compound, space group, system, functional, ionization energy [eV]
(11-20)-oriented ordered InP0.5As0.25Sb0.25 surface, P3m1, 6.4 Å film, r2SCAN, 5.3
LaBrI2, Cmcm, "sheet, 2 layers", HSE12s, 6.9
(11-20)-oriented GaAl3N3As surface, P3m1, 6.5 Å film, r2SCAN+D3(BJ)-ATM, 4.8
(10-10)-oriented InGeO3 surface, P-31m, 9.2 Å film, HSE06, 6.3
(001)-oriented pyrite-type platinum(IV) oxide surface, -, 12.3 Å film, r2SCAN, 6.6
(10-11)-oriented CaZn2Bi2 surface, P-3m1, 10.4 Å film, r2SCAN, 4.0
(11-20)-oriented Pb2CdSTe2 surface, P-3m1, 6.5 Å film, LDA, 4.8
(100)-oriented FrPbBi surface, Imm2, 10.3 Å film, MS1, 3.2
(100)-oriented SrLa2S2F4 surface, I4/mmm, 4.0 Å film, HSE06, 6.2
(11-20)-oriented SrPtTeO6 surface, P312, 7.9 Å film, LDA, 6.0
Ba2Cu2Cd2S5, C2/m, "(100) surface, 19.9 Å film", r2SCAN, 3.7
(100)-oriented BaSbO2Cl surface, Cmcm, 11.6 Å film, r2SCAN, 5.0
Hf2ZrSn2S10, Cm, "2D slab, 2 layers", LDA, 6.7
(010)-oriented CuNbO3 surface, P-1, 4.5 Å film, PBEsol, 5.7
Al2SSe2, Imm2, "(110) surface, 10.8 Å film", LDA, 6.5
BeZn3Se4, R3m, "(11-20) surface, 5.8 Å film", PBEsol, 5.8